Simulation summary

Crystal, Symmetry, Method, Remark, Formation energy referenced to the C2 phases of BaZrSn2O7 and BaHfSn2O7 [meV per atom]
Ba2HfZrSn4O14, "C2, No. 5", WC, doubtful: it includes the strain energy of another functional's geometry, 0.122